Crystal & Case & Method & Remark & Core-level Zr 3d5/2 binding-energy shift (relative to the substrate's own line) [eV] \\
\hline
hydroxylated m-ZrO$_{2}$($\bar{1}$11) slab with 4.5 bridge-bonded OH per nm² of surface & surface Zr atom (bonded to 6 O, and to Cl of the adsorbate; 1.6 Å below the adsorbate-free surface's top heavy atom; one of 2 alike) beside intact adsorbed BCl3, areal coverage of 0.75 per square nanometer & HSE06 ΔSCF on r2SCAN+rVV10 geometries & its lab check passed, but had no case like this; a bond of the surface opens; less sure for a transition metal in a compound & 0.21 \\